DFT results

Formula	Space group	Case	Method	Remark	Result
Co	P63/mmc, #194	S diffusing interstitially, FM, rate-limiting transition state for 2D diffusion within the (001) plane, S with 6 Co nearest neighbours, host Co displaced from ideal sites	RPBE	rough, from a coarse k-mesh	Ω_rel 18.4 Å^3
HfZrO4	Pc	vacancy of Hf, net spin 0 μB at charge 0 and 1 μB at charge -1	r2SCAN meta-GGA	the same atoms are lower as another defect; a lower electronic state was found; the host also self-traps holes; such energies were too low in their lab check	vertical optical ionization energy, hole to the valence band, initial charge state 0 4.38 eV
P-for-Si substitution at a Si dangling bond with three N back-bonds near the interface of Si3N4 on polar Al0.25Ga0.75N surfaces	-	Al0.25Ga0.75N(000-1)/a-Si3N4, N face, interface 2, distance 1.0 Å into a-Si3N4	HSE06 hybrid DFT	one site in one model; a metastable level; this method missed its lab check	defect transition level (+1/0) above EV of Al0.25Ga0.75N 1.60 eV
β-Si3N4	P63/m	Si on N's site next to Si on N's site, charge -1, spin 1/2, on the N site with 3 Si at a mean 1.73 Å and the N site with 3 Si at a mean 1.73 Å, about C1 symmetry, nucleus: Si with 4 Si at 2.17 to 2.25 Å, part of the defect, 2.17 Å from the atom with the most spin	HSE06 hybrid DFT	this charge is never the stable one; the isotropic part lacks core polarization	weakest principal silicon-29 hyperfine coupling -5.99 MHz; ²⁹Si A-tensor principal component of second-largest magnitude -8.10 MHz; ²⁹Si principal hyperfine coupling constant of largest magnitude -13.1 MHz
Ga on Si's site near the interface of SiO2 on the polar faces of Al0.25Ga0.75N	-	2.3 Å into the amorphous SiO2 from interface 1, the metal face, (0001), of Al0.25Ga0.75N against SiO2, at a site bonded to 4 O, Fermi level at the VBM of Al0.25Ga0.75N, against α-Ga and Si	r2SCAN meta-GGA	one site in one model; includes a wider rearrangement of the stack; not checked against measurements	formation energy of the 0 charge state 5.41 eV
reaction Hf(N(CH3)2)3(NH2)(Cp)* → Hf(N(CH3)2)3Cp(NH)* + H* on Hf/N-terminated HfN(100)	-	-	harmonic transition-state theory on rev-vdW-DF2	this method missed its lab check on barriers; only an estimate, as no saddle converged	200 °C forward rate constant, log10(k/s⁻¹) 2.7; 300 °C forward rate constant, log10(k/s⁻¹) 4.5; 400 °C forward rate constant, log10(k/s⁻¹) 5.7; lg(k_rev/s⁻¹) at 300 °C, site-normalised, unit coverages -3.9
Si(111):Cl (1 Cl on each outermost Si)	-	recoil ejection of Cl from the surface, θ = 50° from the outward normal, φ random over open azimuths, highest atom Cl bound to the surface by 1 Cl-Si bond, ER = 6.139 eV, 1.15 nm² cell, T = 0 K, one trajectory	r²SCAN molecular dynamics	-	maximum restoring force on the Cl atom 2.64 eV/Å; upward displacement of the Cl atom at maximum force 0.43 Å; polar ejection angle θ as the Cl clears the surface 43 degrees; parallel kinetic energy E∥ of Cl on clearing the surface 0.42 eV; total kinetic energy of the slab atoms at the moment the Cl comes clear 0.74 eV; largest displacement of any substrate atom when the chlorine atom breaks free of the surface 0.65 Å
reaction CHC* → CH* + C* on Mo/Si-terminated tetragonal MoSi2(110)	-	-	rev-vdW-DF2	not checked against measurements	ΔrE for separately adsorbed species -0.96 eV
O vacancy with added N near the amorphous SiO2/amorphous InGaZnO4 interface	-	z = 5.6 Å into amorphous SiO2, with z = 0 at interface 1	r2SCAN meta-GGA	one site in one model; the same calculation in HSE06 missed its lab check	trap energy ET − EV for the +2/0 transition, with respect to the a-InGaZnO4 valence band 0.38 eV
non-crystalline Ga-Zn oxide of metal composition Ga:Zn = 1:2	-	Ga atom (bonded to 4 O at 1.82 to 1.90 Å), non-defective cell, melt-quench realization 4	r2SCAN meta-GGA	such values missed their lab check; a learned potential made the glass	⁷¹Ga quadrupolar coupling constant C_Q 21.3 MHz; electric field gradient asymmetry parameter 0.20
4H-CSi	P63mc, #186	Be replacing Si neighboring Ga replacing Si, 4H polytype, charge -1, on the Si site with 4 C at 1.89 to 1.90 Å, atom: Be with 4 C at 1.82 to 2.20 Å, part of the defect	r²SCAN ΔSCF	such values missed their lab check, which had only other elements; the ground state's spin is unsure	ΔEB(Be 1s) relative to Be_Si (q = -2) 0.78 eV
amorphous In-Ga-Zn oxide (In:Ga:Zn = 2:3:1)	-	O atom (bonded to 3 In; 3.01 Å from the defect) at interstitial H (charge +1; as a hydroxyl; nearest metals Zn at 2.5 Å, In at 2.7 Å, Zn at 2.7 Å, In at 2.8 Å and Ga at 3.1 Å)	r2SCAN meta-GGA	such values missed their lab check; a learned potential made the glass; includes a lasting rearrangement of the glass	electric quadrupole coupling constant C_Q of the O-17 nucleus 5.11 MHz; electric field gradient asymmetry parameter 0.34
α-quartz O2Si	-	As replacing Si neighboring Mg replacing Si, ground-state structure at each charge state q	HSE06 hybrid DFT	the supercell may bias an open shell's anisotropy; not checked against measurements	formation energy sensitivity to equibiaxial tensile strain in the (001) plane for the defect with charge 0, ∂E_form/∂ε -112 meV/%; strain derivative of the defect formation energy for uniaxial stress along [100] (tensile strain positive), charge state 0, minimum over defect orientations -99 meV/%; dE_f/dε for uniaxial stress ∥ [100] (ε > 0 in tension, q = 0, max. over orientations) 11 meV/%
gaseous Y(OH)(OiPr)2⁻	-	doublet, anion of: hydroxodiisopropoxoyttrium	ωB97X-D3(BJ)	-	ZPE correction 5.611 eV
AlN(10-10), with one OH on each top Al and one H on each top N	-	reaction O-H* + AlMe3 → O-AlMe2* + CH4 (first ligand exchange), 0.93 nm² cell	r²SCAN+rVV10	-	ε_HOMO of the starting slab relative to the vacuum level -6.95 eV; lowest unoccupied eigenvalue of the slab prior to the step (E_vac = 0) -1.85 eV; transition-state shift in the cell's outward dipole with respect to the surface before the reaction step -0.37 e Å
surface step SiH2Cl2* → SiH2Cl* + Cl* on the Si-terminated (011) facet of MnP-structured RhSi (axis convention b < a < c) at 12.6 Si/nm² precoverage	-	1.58 nm² of surface per periodic cell	optB88-vdW//rev-vdW-DF2	the same calculation in rev-vdW-DF2 missed its lab check on clean surfaces' barriers; the surface itself rearranges; the search may have missed a lower arrangement of the layer	reverse barrier height, Eb,rev, from products at infinite separation on the surface 1.39 eV
B2Ti	P6/mmm, #191	AlB2 prototype, fully relaxed shear in the (0001)[2-1-10] slip system	RPBE	not checked against measurements	engineering shear strain γ at the ideal shear strength 28 %
SiH3CH3* dissociation to SiH2CH3* and H* on the Co/Si-terminated CoSi(100) surface at a preadsorbed CH2CHCH2 coverage of 3.4 nm⁻²	-	1.17 nm² of surface per periodic cell	optB88-vdW//rev-vdW-DF2	not checked against measurements; the layer rearranges into a higher form than its reference, and a lower one may exist	ΔrE for separately adsorbed species 0.05 eV
*BHF2 → *BF2 + *H over Ir(100)	-	-	rev-vdW-DF2	this method missed its lab check; no saddle, as the path falls straight to the products; a reactant or product has no intact minimum	maximum energy along the proposed reaction path, relative to the gas-phase reactant -0.11 eV
non-crystalline In-Zn oxide of metal composition In:Zn = 1:3	-	hydroxyl's O at interstitial H (charge +1)	HSE06 on r²SCAN geometries	such values missed their lab check; a learned potential made the glass; some sites include a lasting rearrangement of the glass	mean abs(C_Q) of ¹⁷O over 31 sites 4.70 MHz; smallest absolute ¹⁷O quadrupole coupling constant C_Q among 31 sites 2.17 MHz; largest absolute ¹⁷O quadrupole coupling constant C_Q among 31 sites 6.65 MHz; 1σ width of the distribution of oxygen-17 quadrupolar coupling (C_Q) magnitudes over 31 sites 1.13 MHz; ¹⁷O C_Q magnitude (mean of the 6 sites with 2 In and 1 Zn neighbors) 4.13 MHz; ¹⁷O C_Q magnitude (mean of the 4 sites with 1 In and 1 Zn neighbors) 4.68 MHz
fcc Rh Σ3(112)[1-10] symmetric tilt GB with Zn solute	-	occupying Rh lattice sites, 1.41 solutes per nm²	r²SCAN + Landauer transport	this method missed its lab check on pure metals' clean boundaries; may not be converged	change in specific resistance relative to the clean grain boundary 0.054 fΩ m²; specific resistance (resistance × area) 0.421 fΩ m²; mean electron reflectance 49.3 %; areal Landauer conductance 1.171 ×10¹⁵ S/m²
•N≡Ga3 dangling bond with an added F, near the interface of Al2SiO5 on GaN(0001)	-	at a depth of 1.2 Å in GaN, measured from interface 2 between its N face (000-1) and Al2SiO5	HSE06 hybrid DFT	one site in one model; one charge is only metastable; a lower structure may be missing; the carrier is trapped on other atoms nearby; this method missed its lab check	defect transition level (+2/+1) above EV of GaN -0.01 eV
single Al atom adsorbed on the Ru(0001) surface at a biaxial tensile strain of 3%	-	-	r²SCAN+rVV10	not checked against measurements	activation energy for adatom hopping along the easiest direction 0.253 eV
a-GeS2	-	one Kr atom	rev-vdW-DF2 on r²SCAN+rVV10 geometries	not checked against measurements; a learned potential made the glass	E_sol (most stable site, vs. free gas, < 0 if bound, median of 5 cells) -0.18 eV
N-on-O substitutional defect near the amorphous Al2O3/amorphous InGaZnO4 heterointerface	-	distance to interface 2 = 0.6 Å, in a-InGaZnO4, nearest neighbors 1 × Al, 1 × Ga, 1 × In	HSE06 hybrid DFT	one site in one model; the glass itself may hold the carrier; not converged with the cell's size; this method missed its lab check; includes rebonding	vertical transition level relative to the a-InGaZnO4 valence band maximum, q = 0 → +1 0.18 eV; Franck-Condon shift in the final state of the 0 → +1 charge transition 1.97 eV; offset ΔQ of the potential energy minima in the configuration coordinate diagram, +1/0 7.4 amu^½ Å
hafnon (HfO4Si)	-	N replacing O neighboring P replacing Si, charge +1, spin 1/2, about Cs symmetry, nucleus: O with 1 Si at 1.63 Å and 2 Hf at 2.11 to 2.31 Å, 2.8 Å from the atom with the most spin, mean of 2 alike	r²SCAN on HSE06 geometries	-	atomic spin population (Voronoi partitioning) 0.027 electrons
Cl_O defect in amorphous In2O3	-	O site, first-shell In at 2.12, 2.15, 2.17 and 2.47 Å in the undefected cell	HSE06 hybrid DFT	a learned potential made the glass; not checked against measurements; one site in one model	Fermi level, counted upwards from the conduction band minimum, at which the ion takes two electrons and parts into a neutral O vacancy and a distant ion (charge +1) 0.50 eV
the gas-phase ligand exchange ReCl5 + SiH2I2 → ReCl4I + SiH2ClI	-	-	ωB97M-V//ωB97X-D3(BJ) (ωB97X-V for some structures)	not checked against measurements; strong spin-orbit coupling is left out	Δ‡H at 298 K (triplet PES, referenced to separated reactants) 49.9 kJ mol⁻¹
anatase O2Ti	-	Al replacing Ti neighboring N replacing O, charge +1, spin 1/2, about Cs symmetry, nucleus: Ti with 5 O at 1.87 to 2.02 Å and 1 N at 1.95 Å, 1.95 Å from the atom with the most spin	HSE06 hybrid DFT	-	⁴⁷Ti Fermi contact term a_iso 4.83 MHz; axial component of the ⁴⁷Ti hyperfine tensor, (A∥ − a_iso)/2 0.67 MHz; ⁴⁷Ti quadrupolar coupling constant 32.2 MHz; asymmetry parameter η 0.68; atomic spin population (Voronoi partitioning) 0.005 electrons; Ns↑ − Ns↓ in the atom's PAW sphere -0.001 electrons
monoclinic HfO2	-	Si replacing Hf neighboring Zr replacing Hf, -1 charge state, S = 1/2, symmetry close to C1	r²SCAN on HSE06 geometries	-	spin population summed over all Hf atoms 0.04 electrons; spin population summed over all O atoms 0.34 electrons; spin population summed over all Si atoms 0.61 electrons; spin population summed over all Zr atoms 0.01 electrons
oxygen interstitial defect in a-In-Zn-O, In/Zn = 2/1	-	at a site where it relaxes in charge state 0 to a peroxide ion, with O–In bonds of 2.21 and 2.37 Å on one O and 2.18 and 2.18 Å on the other	HSE06 hybrid DFT	a learned potential made the glass; not checked against measurements, and a related check on crystals missed; the RPA puts such levels lower in energy; one site in one model; includes a lasting rearrangement of the glass	(0/2-) thermodynamic transition level below the conduction band edge 0.58 eV
clean (111)-oriented Cu2O surface	-	O atom (bonded to H and C; donating 2 H bonds to O) of intact adsorbed acetylacetone (enol), coverage = 0.81/nm2	r²SCAN ΔSCF on r²SCAN+rVV10 geometries	not checked against measurements; another termination may be more stable; the surface is metastable, as it has a lower form; includes a rearrangement of the slab; less sure, as electrons probably drifted into a level that the hole pulls down	ΔEB(O 1s) relative to O bonded to H and C in the free Hacac molecule 0.01 eV; final-state (screening) part of the O 1s shift (relative to O bonded to H and C in gaseous Hacac) -1.57 eV